DFT results

## AlN, layered hexagonal, buckling suppressed by constraint, cation-site dopants Be (4.17%) and Zr (4.17%), stress-free, Al₄₄Be₂Zr₂N₄₈ SQS supercell, one configuration
r2SCAN+rVV10 results
effective coordination number of N: 4.6
mean bond length of N: 1.946 Å

## dissociative step Si₂Cl₆* → 2 SiCl₃* on the Si-terminated TaSi₂(101̄2) slab precovered to 7.9 Cl nm⁻², surface cell area 1.53 nm²
harmonic transition-state theory on r2SCAN+rVV10//rev-vdW-DF2 results
remark: the same calculation in rev-vdW-DF2 missed its lab check on clean surfaces' barriers; the surface itself rearranges; the layer rearranges into a lower form than its reference; an adsorbed state may be short-lived; the barrier may be too high, as the path starts above the reactants' lowest state; counts from the reactant's rearranged layer; the top may be too high, as its layer is in a higher form than the reactant's; may include a further rebuilding of the surface; DFT didn't follow the whole path; may be too fast, as any rise to the separated fragments isn't counted
log10 of the forward rate constant in s⁻¹ (200 °C): -20.2
log10 of the forward rate constant in s⁻¹ (300 °C): -14.7
log10 of the forward rate constant in s⁻¹ (400 °C): -10.8

## indium zinc oxide (amorphous, 1 In per 5 Zn), Zn atom (bonded to 4 O and 1 H; to 4 O without the defect; 1.68 Å from the defect) at an O vacancy holding two H (charge 0; as two H on metals; the missing O was bonded to 4 Zn; nearest metals Zn at 1.9 Å, Zn at 1.9 Å, Zn at 2.3 Å, Zn at 2.4 Å and Zn at 3.1 Å)
r2SCAN results
remark: such values missed their lab check; a learned potential made the glass
quadrupole coupling C_Q of ⁶⁷Zn: 29.2 MHz
field-gradient asymmetry η: 0.78

## hydrogen interstitial defect in a-In-Mg-O, In/Mg = 5/1, structure 4, 145 atoms per cell
DD-PBE0 + transition-state theory with r2SCAN prefactors results
remark: a learned potential made the glass; the activation energy is too high, to judge by measurements on In-Ga-Zn oxides
activation energy of the defect's diffusivity (charge +1, 100 to 400 °C): 0.93 eV
log10 of the diffusivity's Arrhenius prefactor in cm²/s (charge +1, 100 to 400 °C): -1.6